Computed values

Within r2SCAN+rVV10, Tl<sub>2</sub>GdP<sub>2</sub>S<sub>7</sub> (C2/m) is found to have an average Bader charge of Tl of 0.70 e, an average Bader charge of Gd of 1.96 e, an average Bader charge of P of 1.52 e and an average Bader charge of S of -0.91 e.
Within r2SCAN+U, CsMnZrF<sub>7</sub> (Cmcm) is found to have an electron band mass of 15.00 m_0.
Within r²SCAN, Ba6Ge2N (P21/c) is found to have a Bader volume averaged over Ba sites of 34.0 Å^3, a Bader volume averaged over Ge sites of 54.6 Å^3 and a Bader volume averaged over N sites of 19.3 Å^3.
Sc<sub>12</sub>In<sub>3</sub>Ga (P4/mmm) was studied in r²SCAN, where its interstitial electron count per f.u. equals 0.63.
Cs<sub>2</sub>LiAgSe<sub>2</sub> (Ibam) was studied in r2SCAN+rVV10, where its average Bader charge of Cs equals 0.73 e, its average Bader charge of Li equals 0.88 e, its average Bader charge of Ag equals 0.22 e and its average Bader charge of Se equals -1.28 e.
Zn<sub>3</sub>Mn<sub>9</sub>O<sub>16</sub> (P-4m2) was studied in r2SCAN+U, where its energy above the convex hull equals 0.0 meV atom⁻¹ and its mass density equals 5.13 g/cm3.
tetragonal RbLi₂PbF₅ (P4/mmm, No. 123) was studied in r²SCAN, where its F 2p PDOS per atom integrated over occupied states equals 5.7 and its DOS-weighted average of E − E<sub>VBM</sub> over occupied F 2p states equals -2.41 eV.
CaGeSi (C2/m) was studied in r²SCAN, where its imaginary part of the interband dielectric function at 0.5 eV equals 0.17, its imaginary part of the interband dielectric function at 0.75 eV equals 0.26, its imaginary part of the interband dielectric function at 1 eV equals 1.4, its imaginary part of the interband dielectric function at 1.25 eV equals 3.1, its imaginary part of the interband dielectric function at 1.5 eV equals 3.9 and its imaginary part of the interband dielectric function at 2 eV equals 9.3.